Nb2O5 (P21/m) was studied in PBE+D3(BJ), where its energy relative to the Pbam structure equals -34.53 meV/atom.

Within LDA, tetragonal Ta2O5 (No. 139) is found to have an energy relative to the Pbam structure of 57.28 meV/atom.